DFT results

At the G0W0 from r2SCAN, before the exciton level, Sr2BeSi2O7 in P-421m shows a calculated band gap by G0W0, before the exciton of 8.15 eV.